Calculations on the 119Sn Mössbauer spectrum of monoclinic Sn₈Au₂Pt (space group #12) with r2SCAN meta-GGA yield a ⟨δ⟩ relative to CaSnO₃ or SnO₂ of 2.39 mm/s.

Calculations on the 119Sn Mössbauer spectrum of monoclinic Sn₂OF₂ (space group #12) with r²SCAN+rVV10 yield a ⟨δ⟩ relative to CaSnO₃ or SnO₂ of 3.14 mm/s.

With r²SCAN+rVV10, we obtain for the 119Sn Mössbauer spectrum of Sn6P2Se3S (space group C2/m) a ⟨δ⟩ relative to CaSnO₃ or SnO₂ of 3.22 mm/s.

Calculations on the 119Sn Mössbauer spectrum of monoclinic Sn₅Ga₂Ca₄ (space group #10) with r2SCAN meta-GGA yield a ⟨δ⟩ relative to CaSnO₃ or SnO₂ of 2.16 mm/s.